Relaxed structures from a DFT study of GaMe3 adsorbed on bare NiO(100)

They can include metastable forms and reference structures, such as a clean host or a free molecule. Learned potentials proposed many of the starting structures, and made any amorphous part.

A slab (C3GaH9Ni48O48), relaxed in r2SCAN+rVV10 with the first 32 atoms held:
109
Lattice="11.7369 0 0 0 11.7369 0 0 0 25" pbc="T T F"
O 1.479 1.464 5
O 4.413 1.464 5
O 7.348 1.464 5
O 10.282 1.464 5
Ni 0.016 2.931 5.016
Ni 2.951 2.931 5.016
Ni 5.885 2.931 5.016
Ni 8.819 2.931 5.016
O 1.479 4.398 5
O 4.413 4.398 5
O 7.348 4.398 5
O 10.282 4.398 5
Ni 0.016 5.865 5.016
Ni 2.951 5.865 5.016
Ni 5.885 5.865 5.016
Ni 8.819 5.865 5.016
O 1.479 7.332 5
O 4.413 7.332 5
O 7.348 7.332 5
O 10.282 7.332 5
Ni 0.016 8.799 5.016
Ni 2.951 8.799 5.016
Ni 5.885 8.799 5.016
Ni 8.819 8.799 5.016
O 1.479 10.266 5
O 4.413 10.266 5
O 7.348 10.266 5
O 10.282 10.266 5
Ni 0.016 11.733 5.016
Ni 2.951 11.733 5.016
Ni 5.885 11.733 5.016
Ni 8.819 11.733 5.016
O 0.007 0.007 7.062
O 2.921 0.003 7.08
Ni 1.469 1.471 7.062
Ni 4.394 1.464 7.064
Ni 7.331 1.462 7.055
Ni 10.264 1.464 7.054
O 0 2.922 7.078
O 2.922 2.925 7.086
O 5.868 2.93 7.054
O 8.797 2.932 7.056
Ni 1.464 4.395 7.062
Ni 4.397 4.398 7.053
Ni 7.332 4.399 7.056
Ni 10.266 4.398 7.056
O 2.931 5.869 7.054
O 5.869 5.869 7.054
O 8.798 5.866 7.057
O 11.729 5.868 7.055
Ni 1.462 7.331 7.055
Ni 4.399 7.332 7.057
Ni 7.333 7.333 7.057
Ni 10.264 7.331 7.058
O 2.932 8.798 7.057
O 5.865 8.799 7.057
O 8.8 8.8 7.058
O 11.729 8.798 7.055
Ni 1.464 10.266 7.055
Ni 4.397 10.266 7.057
Ni 7.331 10.264 7.057
Ni 10.265 10.265 7.055
O 5.867 11.729 7.056
O 8.798 11.728 7.055
O 10.238 1.448 9.093
O 4.404 1.451 9.101
O 7.318 1.463 9.115
Ni 5.855 2.931 9.092
Ni 8.774 2.928 9.098
Ni 11.678 2.951 9.143
O 1.435 4.415 9.097
O 4.409 4.424 9.084
O 7.319 4.396 9.116
O 10.234 4.407 9.109
Ni 2.912 5.87 9.093
Ni 5.851 5.87 9.097
Ni 8.776 5.866 9.101
Ni 11.713 5.868 9.097
O 1.448 7.332 9.115
O 4.382 7.334 9.116
O 7.318 7.333 9.117
O 10.248 7.332 9.119
Ni 2.909 8.791 9.099
Ni 5.848 8.794 9.101
Ni 8.776 8.795 9.102
Ni 11.712 8.789 9.097
O 4.392 10.249 9.109
O 1.434 10.255 9.095
O 7.317 10.263 9.118
O 10.244 10.258 9.114
Ni 2.937 11.696 9.149
Ni 5.852 11.73 9.097
Ni 8.771 11.73 9.097
Ni 11.679 11.7 9.094
O 1.435 1.451 9.212
Ni 2.963 2.973 9.19
Ga 1.696 1.709 11.198
H 4.137 3.037 11.332
H 11.262 3.255 11.268
H 3.284 11.295 11.255
H 2.783 4.196 11.449
C 3.081 3.155 11.579
H 1.639 10.881 11.743
H 10.872 1.604 11.756
C 11.652 2.366 11.79
C 2.388 11.672 11.776
H 3.024 2.96 12.66
H 2.717 0.057 12.813
H 0.034 2.694 12.828

A slab (C3GaH9Ni48O48), relaxed in r2SCAN+rVV10 with the first 32 atoms held:
109
Lattice="11.7369 0 0 0 11.7369 0 0 0 25" pbc="T T F"
O 1.479 1.464 5
O 4.413 1.464 5
O 7.348 1.464 5
O 10.282 1.464 5
Ni 0.016 2.931 5.016
Ni 2.951 2.931 5.016
Ni 5.885 2.931 5.016
Ni 8.819 2.931 5.016
O 1.479 4.398 5
O 4.413 4.398 5
O 7.348 4.398 5
O 10.282 4.398 5
Ni 0.016 5.865 5.016
Ni 2.951 5.865 5.016
Ni 5.885 5.865 5.016
Ni 8.819 5.865 5.016
O 1.479 7.332 5
O 4.413 7.332 5
O 7.348 7.332 5
O 10.282 7.332 5
Ni 0.016 8.799 5.016
Ni 2.951 8.799 5.016
Ni 5.885 8.799 5.016
Ni 8.819 8.799 5.016
O 1.479 10.266 5
O 4.413 10.266 5
O 7.348 10.266 5
O 10.282 10.266 5
Ni 0.016 11.733 5.016
Ni 2.951 11.733 5.016
Ni 5.885 11.733 5.016
Ni 8.819 11.733 5.016
Ni 1.462 1.462 7.054
Ni 4.398 1.463 7.055
Ni 7.331 1.463 7.057
Ni 10.265 1.461 7.057
O 2.941 2.942 7.063
O 5.855 2.937 7.08
O 8.801 2.927 7.056
O 11.732 2.925 7.055
Ni 1.461 4.398 7.054
Ni 4.403 4.405 7.062
Ni 7.328 4.398 7.064
Ni 10.265 4.396 7.055
O 2.935 5.856 7.078
O 5.857 5.859 7.086
O 8.803 5.864 7.055
O 11.731 5.866 7.057
Ni 1.463 7.332 7.056
Ni 4.398 7.329 7.062
Ni 7.332 7.332 7.053
Ni 10.266 7.333 7.057
O 2.926 8.802 7.055
O 5.865 8.803 7.054
O 8.803 8.803 7.054
O 11.732 8.8 7.057
Ni 1.462 10.265 7.057
Ni 4.396 10.265 7.055
Ni 7.333 10.266 7.057
Ni 10.267 10.267 7.056
O 2.926 11.732 7.055
O 5.866 11.732 7.056
O 8.8 11.733 7.057
O 11.734 11.734 7.058
O 7.326 1.446 9.109
O 1.441 1.455 9.114
O 4.368 1.452 9.095
O 10.251 1.46 9.118
Ni 2.876 2.897 9.094
Ni 5.872 2.893 9.148
Ni 8.786 2.928 9.096
Ni 11.704 2.928 9.097
O 1.436 4.383 9.094
O 7.337 4.385 9.1
O 10.252 4.397 9.115
Ni 2.876 5.885 9.144
Ni 8.788 5.866 9.093
Ni 11.708 5.863 9.099
O 1.431 7.342 9.109
O 4.37 7.35 9.098
O 10.253 7.331 9.116
O 7.342 7.358 9.085
Ni 2.91 8.803 9.097
Ni 5.846 8.805 9.092
Ni 8.785 8.804 9.097
Ni 11.71 8.8 9.101
O 1.445 10.266 9.118
O 4.383 10.266 9.115
O 7.316 10.268 9.116
O 10.252 10.267 9.117
Ni 2.909 11.723 9.097
Ni 5.843 11.725 9.098
Ni 8.782 11.728 9.101
Ni 11.71 11.729 9.101
O 4.37 4.384 9.212
Ni 5.897 5.907 9.189
Ga 4.635 4.642 11.198
H 6.205 2.481 11.255
H 2.474 6.205 11.267
H 7.104 5.844 11.394
H 5.846 7.112 11.384
C 6.051 6.059 11.579
H 4.559 2.079 11.752
C 5.315 2.865 11.78
H 2.073 4.556 11.754
C 2.858 5.313 11.788
H 5.916 5.934 12.664
H 5.649 2.988 12.815
H 2.978 5.641 12.826

The free adsorbate (C3GaH9), relaxed in r2SCAN+rVV10:
13
C3GaH9
Ga -0.007 -0.012 0.008
C 0.521 -1.899 -0.006
H -0.224 -2.539 0.468
H 1.487 -2.061 0.474
H 0.616 -2.231 -1.045
C 1.368 1.382 0.098
H 1.622 1.561 1.148
H 1.03 2.331 -0.319
H 2.288 1.081 -0.404
C -1.896 0.504 -0.083
H -2.099 0.977 -1.049
H -2.576 -0.341 0.028
H -2.132 1.247 0.682
